Simulation summary

At the r²SCAN+rVV10 level, a surface N atom (bonded to 5 Ti, and to W of the adsorbate; 0.1 Å below the adsorbate-free surface's top heavy atom) beside the adsorbed product of the step WF5* → WF4* + F* (earlier: WF6 dissociates at its bond to F) on pristine TiN (100) facet (0.86 nm⁻² coverage) (remark: the product may have lower forms) shows a min. N-Ti bond distance of 1.98 Å, a longest N–Ti bond length of 2.18 Å and a nitrogen–tungsten bond distance to the adsorbate of 1.98 Å.